According to scalar-relativistic Hartree-Fock, the oxygen–fluorine neutral-atom pair in isolation (lowest electronic state found, relative to the separated-atom limit) (remark: not checked against measurements) has an interatomic potential at 0.07 Å of 9413.9 eV, an interatomic potential at 0.1 Å of 5606.8 eV, an interatomic potential at 0.125 Å of 3929.5 eV, an interatomic potential at 0.15 Å of 2881.8 eV, an interatomic potential at 0.2 Å of 1716.7 eV and an interatomic potential at 0.25 Å of 1128.2 eV. At the DFT (r2SCAN) level, a Ga atom (bonded to 4 O; 3.39 Å from the defect) at interstitial H (charge -1; as H on metal; nearest metals Zn at 1.6 Å, Zn at 1.6 Å, In at 2.7 Å, Zn at 3.1 Å and Zn at 3.2 Å) in amorphous In-Ga-Zn-O (In:Ga:Zn = 1:3:6) (remark: not checked against measurements; a learned potential made the glass; usually not the lowest form at this charge; includes a lasting rearrangement of the glass; without the cell's charged background, about 0.2 eV higher per unit of positive charge; with the core hole its sign may differ) shows a ΔEB(Ga 1s, initial state) with respect to the pristine-film Ga average of -0.56 eV and an initial-state Ga 1s core-level shift (CLS) from the same atom's binding energy in the pristine structure of -0.42 eV. At the r2SCAN-D4//PBE0-D3(BJ) level, the gas-phase reaction ZnH(vinyl) → Zn + C2H4 (remark: not checked against measurements) shows an enthalpy of activation, ΔH‡, at T = 298 K for one step of 287.6 kJ/mol. According to r2SCAN+rVV10, a single zinc atom on the (110) face of tungsten (prior to any reaction with the substrate) (remark: this method missed its lab check) has an energy gain on adsorption of an isolated atom, E(slab) + E(free atom) − E(adatom/slab) of 1.96 eV. According to DFT (r2SCAN), interstitial F at the metastable form of the coincidence interface of RuAl(110) with O-terminated α-quartz SiO2(0001) (most favorable segregation site, 1 solute per 1.26 nm², supercell with 10:6 surface cells, rotation angle 0°, in-plane strains in SiO₂ of 1.1% and -1%) (remark: an idealized interface, with no sites tried inside the SiO2; the partner has distorted; the clean interface may be only metastable; may not be fully relaxed; the host has moments that may be an artifact; the interface was relaxed in a higher electronic state) has a d_min(F-Al) at the F solute of 1.77 Å, a Bader charge of the F solute of -0.94 e and a Voronoi cell volume of the F solute of 14.5 Å³. According to DFT-PBEsol, wurtzite MgO with 6 Be for Mg in 16 formula units (lowest arrangement found, stress-free) (remark: not checked against measurements; the rock-salt cell is probably only metastable; the rock-salt cell is far from its ideal form; the wurtzite cell's phonons weren't tested) has an energy relative to the rock-salt phase of -74.3 meV per formula unit. At the B2GP-PLYP-D3(BJ)//ωB97X-D3(BJ) level, gaseous OsH3⁻ (triplet, anion of: osmium trihydride) (remark: a ground state's spin is unsure) shows an electronic energy difference (singlet minus triplet) of -0.03 eV and an electronic energy difference E(quintet) − E(triplet) of 0.47 eV. According to DFT (r2SCAN), brittle cleavage parallel to the (11-20) crystallographic plane of hexagonal ruthenium (Ru) in #194 (fracture between adjacent planes of atoms initially 1.35 Å apart) has a surface broken bond density Db of 60.1 per nm² and a P-wave modulus perpendicular to the plane of 603 GPa. According to ωB97M-V/C-PCM//B3LYP-D4, the two-HF pathway for Si–O cleavage in the Si(OSiH₃)₂F-OSiH₃ model of SiO₂ in aqueous solution (3 extra explicit H2O, [preassociated etchant] = 1 M, associative alternative to the lowest-energy path found) (remark: this method missed its lab check) has a free energy of activation ΔG_act (25 °C, max. rise from reactants or any prior minimum) of 75.1 kJ/mol. According to scalar-relativistic MP2, the phosphorus–palladium neutral-atom pair in isolation (lowest electronic state found, relative to the separated-atom limit) (remark: not checked against measurements) has an interatomic potential at 0.25 Å of 7490.0 eV, an interatomic potential at 0.3 Å of 4955.2 eV, an interatomic potential at 0.35 Å of 3452.0 eV, an interatomic potential at 0.4 Å of 2427.6 eV, an interatomic potential at 0.45 Å of 1734.6 eV and an interatomic potential at 0.5 Å of 1271.6 eV. According to PBEsol ΔSCF on r2SCAN+rVV10 geometries, a Hf atom (in C10H26HfN3; bonded to 3 N, and to 2 O of the surface) of the adsorbed product of the step O-Hf(NEt2)3* → O-Hf(NHEt)(NEt2)2* + CH2=CH2 (earlier: Hf(NEt2)4 binds at O-H and loses NEt2 as HNEt2) on α-cristobalite SiO₂(101) surface with 4.9 single silanol groups per nm² (0.61 nm⁻² coverage) (remark: its lab check passed, but had no case like this; its calibration, in a metal, may not carry over; the product may have lower forms; less sure for a transition metal in a compound) has a BE(Hf 4f7/2) relative to E_vac of the surface prior to adsorption (single-line experimental calibration) of 20.61 eV. According to scalar-relativistic r2SCAN, the magnesium–antimony neutral-atom pair in isolation (lowest unrestricted SCF solution located) (remark: the basis may hold a barely bound electron too tightly) has a net unpaired electron count at an internuclear distance of 0.4 Å of 1.